Computed values

Li2MgGa (110) surface (F-43m, #216) / DFT (PBEsol) / specific surface energy 0.84 J/m2
ZrTeS (C2/m, #12) / r²SCAN+rVV10 / mean atomic volume 27.5 Å³/atom
post-perovskite CaPtO3 / PBEsol, Reuss's bound at 300 K / Reuss lower bound on the bulk modulus at room temperature from GGA-PBEsol 155.4 GPa
Ca2PtH2 (P-3m1) / hybrid DFT (HSE06) / calculated E_gap 0.89 eV
Ga4SiAs4 (10-10) surface (P31m, #157) / DFT (r2SCAN) / ionisation energy 5.05 eV
Y2Pt2O7 (Pnma) / DFT (r2SCAN) / r2SCAN phonon thermal conductivity in the a direction at room temperature from Boltzmann transport theory 5.57 W m-1 K-1 / component of the lattice thermal conductivity tensor along b at room temperature (DFT-r2SCAN, BTE) 6.65 W m-1 K-1 / c-axis κ_lat at room temperature from first-principles Boltzmann transport (r²SCAN) 5.60 W m-1 K-1 / Λ50 at room temperature (phonon BTE, r2SCAN) 92.5 nm / isotope-pure κph at room temperature, averaged over directions (BTE, r2SCAN) 5.96 W m-1 K-1 / four-phonon scattering fraction for heat-carrying modes at room temperature from the Boltzmann transport equation with r2SCAN 8.0 %
CaAu2 (Imma, #74) / DFT (PBEsol) / ΔEf -0.68 eV per atom
SnVF8 (Pmna, #53) / r²SCAN+U+rVV10 / shear modulus μ 23 GPa / Young modulus 55 GPa
monoclinic GaAlO3 / G0W0 from r²SCAN (with r²SCAN's spin-orbit coupling added) / calculated min. direct gap (G0W0, incl. SOC) 6.34 eV / calculated minimum direct gap minus fundamental gap from G0W0 with spin-orbit coupling 0.13 eV
TlBaLaSc2Se2S4 (P-1, #2) / hybrid DFT (HSE06) / calculated E_gap 2.20 eV
Ti2GeO6 (I41/amd) / DFT (r2SCAN) / optical dielectric constant calculated with r2SCAN 5.23
LiTb3Ir2 (P-3m1, #164) / DFT (r2SCAN) / ΔEf -0.73 eV per atom